Calculated properties

With HSE06, we obtain for In₂BNP₂ (Cm, no. 8) a calculated E_gap of 0.47 eV.

Calculations on SrCa₅Te₆ (C2/m, no. 12) with PET-OMat-S (machine-learned potential) yield a minimum optical phonon frequency ω_min at the Γ point (imaginary modes negative) of 67.51 1/cm, a mean phonon thermal conductivity κph at a temperature of 300 K of 4.786 W/(m·K) and a mean κ_lat of the monoisotopic crystal at room temperature of 4.876 W/(m·K).

With r2SCAN+rVV10, we obtain for Pd₂B (C2/m, no. 12) a ΔHf of -0.18 eV per atom.

With r2SCAN, we obtain for Fe₂Co₃Pd (P4mm, no. 99) a calculated E_gap of 0.00 eV.

Calculations on Pt3O8 (R-3) with r2SCAN yield a mean atomic volume of 10.6 A^3/atom.

As measured, H2P2ZrO6 (P-3) has a = 5.418, c = 5.579 Å (α, powder diffraction). With r2SCAN+D3(BJ), we obtain for H2P2ZrO6 (P-3) a cell parameter a of 5.429 Å, a density ρ of 3.050 g/cm³, a nearest-neighbor distance averaged over all atoms of 1.525 Å and an avg. distance from P to its 4 NNs of 1.490 Å.

Calculations on ScAl₂CNO (R3̄m, no. 166) (ε = +3% along [112̄0], all other strain components zero) with r2SCAN+rVV10 yield a calculated minimum direct band gap of 0.871 eV.

Calculations on InAlS₂ (I4/mcm, no. 140) with LDA yield a density of states within about 0.2 eV of the Fermi energy of 0.071 states/eV per atom.

Calculations on MgZn₂S₃ (P3m1, no. 156) ((0001) in-plane biaxial strain of +1%) with HSE06 yield a calculated minimum direct band gap of 3.350 eV.

Experimentally, MgO (Fm-3m) has a band gap of 7.8 eV (direct). Calculations on rock-salt MgO with evGW0@r2SCAN yield a calculated minimum direct band gap of 8.188 eV.

Calculations on NaLaAuP (F-43m) with r2SCAN yield an electron effective mass m* of 0.18 m_0.

Calculations on ScInSb₂S₆ (R3m, no. 160) with rVV10 yield a ΔHf of -0.83 eV per atom.